DFT results

- Al [Fm-3m, No. 225], N atoms dispersed at random in the lattice interstices, N_defects/N_sites = 12.0/100: r2SCAN on PBEsol geometries approximate relative contribution of aluminum to the PDOS at EF 86 %, approximate relative contribution of nitrogen to the PDOS at EF 14 %
- adsorbed iodine atom on TiSi(210) with Si termination (unit cell with b < c < a): RPBE//rev-vdW-DF2 (remark: the same calculation in rev-vdW-DF2 missed its lab check on binding energies) ΔG_ads (harmonic approximation, 200 °C, 10 Pa) -1.11 eV, ΔG_ads (harmonic approximation, 300 °C, 10 Pa) -0.91 eV, ΔG_ads (harmonic approximation, 400 °C, 10 Pa) -0.71 eV